HISS gives 211 MAX phase V2AlC (-1.5% biaxial strain in the (10-10) plane) a volume per atom of 11 Å³ per atom.